Simulation summary

* NH2/NH-terminated amorphous Si3N4 (4.3 NH2/nm², 4.3 NH/nm²), MoO2Cl2 adsorbed on a full inhibitor layer of methanesulfonic acid (bound by MeSO3H + NH2* → CH3SO3* + NH3; 3.4 per nm²), 1.16 nm² supercell: r2SCAN+rVV10 (remark: one patch of a glass that a learned potential made; the slab has a lower form) shortest distance from the molecule's O to the surface's H 2.26 angstrom, nearest-neighbour distance from the molecule's Mo to inhibitor O 2.43 angstrom, Mo height of the precursor above the pristine layer's top heavy atom 0.3 angstrom, Q_Bader(adsorbate) -0.03 e